Calculated properties

Compound & Symmetry & Functional & Remark & Result \\
\hline
Hg2MgZn3S4Se2 & Pm, No. 6 & r2SCAN & - & volume 23 Å³/atom \\
RhPt5 & C2/m & r2SCAN & without LO-TO splitting & top optical phonon 205 cm-1 \\